rSCAN run on As2 Ge1 Zn1 [P-4m2] (remark: doubtful: it includes the strain energy of another functional's geometry) finished: relative total energy (I-42d phase taken as zero) = 28.58 meV/atom
r2SCAN+D4 run on Ag1 In1 Te2 [P-4m2] finished: relative total energy (I-42d phase taken as zero) = 9.52 meV/atom
r2SCAN meta-GGA run on Ag1 F2 Li1 [R-3m] (remark: doubtful: it includes the strain energy of another functional's geometry) finished: relative total energy (I-42d phase taken as zero) = -38.07 meV/atom
DFT (PBE) run on CuGaS2 [R3m] (remark: doubtful) finished: relative total energy (I-42d phase taken as zero) = 175.2 meV/atom
r2SCAN meta-GGA run on alpha-quartz SiO2 finished: relative total energy (I-42d phase taken as zero) = -5.80 meV/atom
PET-OMat-S (machine-learned potential) run on AgGaO2 [R3m] finished: relative total energy (I-42d phase taken as zero) = 15.44 meV/atom
DFT (PBEsol) run on GeSe2 [P-3m1] (remark: doubtful: it includes the strain energy of another functional's geometry) finished: relative total energy (I-42d phase taken as zero) = 30.11 meV/atom
DFT (PBEsol) run on Ag1 In1 S2 [R3m] finished: relative total energy (I-42d phase taken as zero) = 57.52 meV/atom